[CrF4]²⁻ anion in water, square planar, quintet; ωB97M-V/SMD//B3LYP-D4 with no outer waters; lowest Cr–F Wiberg bond index 0.33; max. WBI(Cr–F) 0.34
monoanion [CrF4(H2O)2]⁻ in water solution, spin-3/2 octahedral complex; ωB97M-V/SMD//B3LYP-D4 with no outer waters; lowest Cr–F Wiberg bond index 0.42; max. WBI(Cr–F) 0.48; Cr–OH2 Wiberg bond index 0.24